At the r2SCAN+rVV10 level, a neutral Zr vacancy (13-fold site) in trigonal Zr6CoAs2 [P31m] (27 atoms per supercell, pure elements as reference) shows a formation enthalpy of 3.15 eV.